First-principles data

V-Pt compound VPt (P4/nmm) by PBEsol+DMFT -> computed energy gap 0.00 eV
MoNi4Pd2Zn (P-4m2) by MACE-MPA-0 (machine-learned potential) -> Hill shear modulus 78.33 GPa, VRH Young's modulus 204.8 GPa, elastic tensor component C11 261.2 GPa, elastic tensor component C12 153.2 GPa, elastic tensor component C13 136.7 GPa, elastic tensor component C33 227.3 GPa